{"formula": "Sc11Fe4Ga9", "sg": "Cmmm", "xc": "DFT-r2SCAN", "mean Bader charge on scandium atoms [e]": 1.40, "mean Bader charge on iron atoms [e]": -1.16, "mean Bader charge on gallium atoms [e]": -1.19}
{"formula": "MnRhPt3", "sg": "Cmcm", "xc": "DFT-r2SCAN", "mean Bader charge on manganese atoms [e]": 1.07, "mean Bader charge on rhodium atoms [e]": -0.01, "mean Bader charge on platinum atoms [e]": -0.35}
{"formula": "Ca3(SO4)3·2H2O", "sg": "C2", "xc": "DFT-r2SCAN", "mean Bader charge on calcium atoms [e]": 1.70, "mean Bader charge on hydrogen atoms [e]": 0.61, "mean Bader charge on sulfur atoms [e]": 4.09, "mean Bader charge on oxygen atoms [e]": -1.42}
{"formula": "SrPtWO6", "sg": "P312", "xc": "DFT-r2SCAN", "mean Bader charge on strontium atoms [e]": 1.72, "mean Bader charge on platinum atoms [e]": 1.64, "mean Bader charge on tungsten atoms [e]": 3.12, "mean Bader charge on oxygen atoms [e]": -1.08}
{"formula": "Ag2Au3Al", "sg": "Cmmm", "xc": "DFT-r2SCAN", "mean Bader charge on silver atoms [e]": 0.18, "mean Bader charge on gold atoms [e]": -0.76, "mean Bader charge on aluminum atoms [e]": 1.92}
{"formula": "Ba3Sr2Ca4", "sg": "C2/m", "xc": "DFT-r2SCAN", "mean Bader charge on barium atoms [e]": 0.45, "mean Bader charge on strontium atoms [e]": 0.12, "mean Bader charge on calcium atoms [e]": -0.40}
{"formula": "NiPd2Sb4", "sg": "C2/m", "xc": "DFT-r2SCAN", "mean Bader charge on nickel atoms [e]": -0.18, "mean Bader charge on palladium atoms [e]": -0.48, "mean Bader charge on antimony atoms [e]": 0.28}
{"formula": "LaCu2InSi", "sg": "P4/nmm", "xc": "DFT-r2SCAN", "mean Bader charge on lanthanum atoms [e]": 1.53, "mean Bader charge on copper atoms [e]": -0.45, "mean Bader charge on indium atoms [e]": -0.11, "mean Bader charge on silicon atoms [e]": -0.51}
{"formula": "KBN2H6", "sg": "P21", "xc": "r2SCAN+rVV10", "mean Bader charge on potassium atoms [e]": 0.86, "mean Bader charge on boron atoms [e]": 1.94, "mean Bader charge on nitrogen atoms [e]": -0.94, "mean Bader charge on hydrogen atoms [e]": -0.15}
{"formula": "Sr3Ca2(PO4)3F", "sg": "P1", "xc": "DFT-r2SCAN", "mean Bader charge on strontium atoms [e]": 1.68, "mean Bader charge on calcium atoms [e]": 1.67, "mean Bader charge on phosphorus atoms [e]": 3.86, "mean Bader charge on oxygen atoms [e]": -1.59, "mean Bader charge on fluorine atoms [e]": -0.86}
{"formula": "Ca3Pt9SiB2", "sg": "P-3m1", "xc": "DFT-r2SCAN", "mean Bader charge on calcium atoms [e]": 1.44, "mean Bader charge on platinum atoms [e]": -0.66, "mean Bader charge on silicon atoms [e]": 1.11, "mean Bader charge on boron atoms [e]": 0.25}
{"formula": "Sc5GeSe5", "sg": "C2/m", "xc": "DFT-r2SCAN", "mean Bader charge on scandium atoms [e]": 1.70, "mean Bader charge on germanium atoms [e]": -1.88, "mean Bader charge on selenium atoms [e]": -1.32}